Simulation summary

Within DFT-PBEsol, the (0001) surface of Mg3Cd [P63/mmc] (10.1 Å film) (remark: doubtful: it includes the strain energy of another functional's geometry) is found to have an E_surf of 0.61 J/m^2.